PBEsol on r²SCAN+rVV10 geometries run on defective anatase TiO₂ (16 f.u. cell, 2 Ti → W, 1 Ti vacancy), relaxed to zero stress, lowest-energy configuration sampled, SG C2, axes as in ideal anatase, a ≤ b (remark: not checked against measurements) finished: mean Born effective charge of O along a = -3.07 e, mean Born effective charge of O along b = -3.07 e, mean Born effective charge of O along c = -2.66 e
PBEsol on r²SCAN+rVV10 geometries run on Zn-doped rock-salt MgO (8 Zn replacing Mg in 16 formula units), space group P1, single quasi-random configuration, relaxed stress-free cell, referred to pseudocubic axes a ≤ b ≤ c (remark: not checked against measurements) finished: mean Born effective charge of O along a = -2.17 e, mean Born effective charge of O along b = -2.17 e, mean Born effective charge of O along c = -2.17 e